Simulation summary

DFT (PBE) gives a neutral Rh-site vacancy (V(Rh)) in D019 Rh3Mo (24-atom cell) an average nearest-neighbor outward relaxation at the defect site of -0.040 Å and a maximum host-atom displacement Δr_max of 0.069 Å.
PBE+D3(BJ) predicts that Te substituting for Se (site 5 of 7) in Nb2Mo2SSe7 (P3m1) (1 in 21) has a substitution energy of 0.59 eV.